Computed values

H/InN(000-1), reaction GaCH3(g) + H* → GaH(CH3)* (insertion in a surface bond) at a surface N atom, H adatoms at 0.75 per surface atom, 1.30 nm² cell by r2SCAN+rVV10 -> QTAIM (Bader) charge of the reacting N atom at the transition state -1.41 e, QTAIM (Bader) charge of the reacting H atom at the transition state -0.03 e, QTAIM (Bader) charge of the reacting Ga atom at the transition state 0.95 e
H/AlN(000-1), reaction GaCH3(g) + H* → GaH(CH3)* (insertion in a surface bond) at a surface N atom, H adatoms at 0.75 per surface atom, 1.00 nm² cell by r2SCAN+rVV10 -> QTAIM (Bader) charge of the reacting N atom at the transition state -2.26 e, QTAIM (Bader) charge of the reacting H atom at the transition state 0.00 e, QTAIM (Bader) charge of the reacting Ga atom at the transition state 0.88 e
otherwise clean (10-10)-oriented GaN surface, reaction SiH3* → SiH2* + H* (decomposition of an adsorbed fragment; the group's H moves to a surface Ga atom that is three or more bonds from its site, and its Si atom bonds to a surface N atom that is two bonds from its site) at two bonded surface atoms (Ga-H and N-SiH3), 1.32 nm² surface cell by r2SCAN+rVV10 -> QTAIM (Bader) charge of the reacting N atom at the transition state -1.67 e, QTAIM (Bader) charge of the reacting Ga atom at the transition state 1.57 e, QTAIM (Bader) charge of the reacting Si atom at the transition state 2.81 e, QTAIM (Bader) charge of the reacting H atom at the transition state -0.56 e